When an In atom (bonded to 6 O; 2.65 Å from the defect) at interstitial H (charge -1; as H on metal; nearest metals Zn at 1.7 Å, Ga at 1.8 Å, In at 2.6 Å, Ga at 3.0 Å and Zn at 3.0 Å) in In-Ga-Zn oxide (amorphous, 2:1:3 metal atomic ratio) is calculated with LAK on r²SCAN geometries (remark: such values missed their lab check, which had only other elements; a learned potential made the glass; usually not the lowest form at this charge), the ¹¹⁵In NQCC (C_Q) is -219 MHz.